Computed values

Q: What does r2SCAN+rVV10 give for RbRu2P2 (rubidium ruthenium phosphide) (I4/mmm)?
A: The ΔHf is -0.7 eV/atom.

Task: estimate the r2SCAN meta-GGA result for LaBe2H7 (Cm).
Answer: net spin moment 0.0 μ_B/atom

Task: estimate the r2SCAN+U result for FeCrCl4 (P-1).
Answer: mass density 2.94 g/cm3 and formation energy with respect to competing phases 15 meV per atom

Task: estimate the r2SCAN+rVV10 result for Be2 C1 N1 Sc1 (P3m1).
Answer: modulus of rigidity (G) 188 GPa and tensile modulus 432 GPa

Q: What does r2SCAN meta-GGA give for K2NaCoF6 (Fm-3m)?
A: The mass density is 3.42 g/cm3 and the cohesive energy is 4.07 eV/atom.

Q: What does r2SCAN+rVV10 give for NbSBr (R3m)?
A: The net spin moment is 0.0 μ_B/atom.

Q: What does DFT (PBE) give for Br1 Fe3 O4 (Cc)?
A: The net spin moment is 0.0 μ_B/atom.

Task: estimate the r2SCAN meta-GGA result for Y3C4S (Immm).
Answer: B0 115 GPa